Calculated properties

Task: estimate the PBE+U result for Ir2MnF12 (I-42d, tetragonal).
Answer: calculated k-mesh bandgap (can be wider than the actual bandgap, values under 0.1 eV given as 0) 0.00 eV

Task: estimate the PBE+U result for Tl3NiF6 (Fm-3m).
Answer: calculated k-mesh bandgap (can be wider than the actual bandgap, values under 0.1 eV given as 0) 0.00 eV

Task: estimate the DFT-PBE result for NdCoAl (Pnma, orthorhombic) (remark: 4f levels left out).
Answer: calculated k-mesh bandgap (can be wider than the actual bandgap, values under 0.1 eV given as 0) 0.00 eV

Task: estimate the DFT-PBE result for Co12Zn2Sb3P4 (P-6, hexagonal).
Answer: calculated k-mesh bandgap (can be wider than the actual bandgap, values under 0.1 eV given as 0) 0.00 eV

Q: What does DFT (r2SCAN) give for HgNi2P2O8 (Fddd, orthorhombic)?
A: The calculated k-mesh bandgap (can be wider than the actual bandgap, values under 0.1 eV given as 0) is 1.26 eV.

Task: estimate the DFT-PBE result for NbFeSi (Pnma, orthorhombic).
Answer: calculated k-mesh bandgap (can be wider than the actual bandgap, values under 0.1 eV given as 0) 0.00 eV

Task: estimate the DFT-PBE result for Na2Mg2NiGa (Fmmm).
Answer: calculated k-mesh bandgap (can be wider than the actual bandgap, values under 0.1 eV given as 0) 0.00 eV

Task: estimate the DFT (r2SCAN) result for RbMnSn3O8 (Cm, monoclinic).
Answer: calculated k-mesh bandgap (can be wider than the actual bandgap, values under 0.1 eV given as 0) 0.00 eV